DFT results

CdCN2 (I-42d), +0.75% biaxial strain in the (100) plane by hybrid DFT (HSE06) → cell length c 5.648 Å, calculated density 3.704 g cm⁻³, average nearest-neighbor distance ⟨dNN⟩ 1.468 Å, shortest N nearest-neighbour distance 1.222 Å, longest N–X distance (X = first-shell neighbor) 1.222 Å, lattice strain Δd/d0 of the (100) planes -1.443 %
CsNa2Au3Br6 (C2/m) by DFT (r2SCAN) (remark: doubtful: two programs disagree under PBEsol) → cell length c 8.198 Å, conventional-cell β 106.6 degrees
Pd5Sn7 (I4mm), -1.5% strain applied along the [100] axis by DFT (r2SCAN) → cell length c 6.652 Å, calculated density 8.984 g cm⁻³, average nearest-neighbor distance ⟨dNN⟩ 2.682 Å, shortest Pd nearest-neighbour distance 2.567 Å, longest Pd–X distance (X = first-shell neighbor) 3.167 Å, average strain perpendicular to the loading direction 0.558 %
RbYS2 (P63/mmc), +2.25% (10-10) biaxial strain by hybrid DFT (HSE06) → cell length c 15.66 Å, calculated density 3.509 g cm⁻³, average nearest-neighbor distance ⟨dNN⟩ 2.914 Å, shortest S nearest-neighbour distance 2.760 Å, longest S–X distance (X = first-shell neighbor) 2.794 Å, lattice strain Δd/d0 of the (10-10) planes -1.234 %